Simulation summary

## Zr$_{2}$CSe MAX phase
PBEsol results
magnetic moment per atom: 0.0 μB/atom

## Ca5MnO6 [C2/m]
r²SCAN results
magnetic moment per atom: 0.0 μB/atom

## DyCu7Al5 [Imm2]
r²SCAN results
remark: 4f moments left out
magnetic moment per atom: 0.0 μB/atom

## Fe1 Gd1 Si1 [P4/nmm]
r²SCAN results
magnetic moment per atom: 2.6 μB/atom
measured: saturation moment per atom = 2.37 μB (PbFCl type)

## Ga2TeSe2 [Cc]
r²SCAN+rVV10 results
magnetic moment per atom: 0.0 μB/atom

## N1 Y5 [R-3m]
r²SCAN results
magnetic moment per atom: 0.1 μB/atom

## As1 Au1 I1 [P-1]
r²SCAN+rVV10 results
magnetic moment per atom: 0.0 μB/atom

## ScMgMo [P4/nmm]
r²SCAN results
magnetic moment per atom: 0.0 μB/atom

## Sc2HfSe4 [Cmmm]
PBEsol results
magnetic moment per atom: 0.0 μB/atom

## C15 N1 Ti18 [C2/m]
r²SCAN results
magnetic moment per atom: 0.0 μB/atom

## Ir5 Th1 [P6/mmm]
r²SCAN results
magnetic moment per atom: 0.0 μB/atom

## Al3 Cr4 Mg4 S16 Zn1 [P2/m]
HSE06 results
remark: the magnetic order is undecided
magnetic moment per atom: 0.0 μB/atom

## Ag3 Ba1 Zn2 [Cmcm]
r²SCAN+rVV10 results
magnetic moment per atom: 0.0 μB/atom

## Ho3Pd7Si4 [C2/m]
r²SCAN results
remark: 4f moments left out
magnetic moment per atom: 0.0 μB/atom

## Hf1 La2 O5 [Pnma]
r²SCAN results
magnetic moment per atom: 0.0 μB/atom

## Mg31Ru32GeP32 [Cm]
r²SCAN results
magnetic moment per atom: 0.0 μB/atom

## Bi3B5O12 [Pnma]
r²SCAN+rVV10 results
magnetic moment per atom: 0.0 μB/atom

## Ag1 S2 [P2$_{1}$/c]
r²SCAN+rVV10 results
magnetic moment per atom: 0.0 μB/atom

## Au5 Li1 Zn2 [Pbam]
r²SCAN results
magnetic moment per atom: 0.0 μB/atom

## L21 Fe$_{2}$VGa
r²SCAN results
magnetic moment per atom: 0.0 μB/atom

## Cu1 Rh1 Te4 [P2$_{1}$/c]
r²SCAN results
magnetic moment per atom: 0.0 μB/atom

## β-triboron silicide
r²SCAN results
magnetic moment per atom: 0.0 μB/atom

## Cu1 Se1 Te1 [P2$_{1}$3]
r²SCAN+rVV10 results
magnetic moment per atom: 0.0 μB/atom

## Mg1 Sn1 Zr6 [P-6m2]
r²SCAN results
magnetic moment per atom: 0.0 μB/atom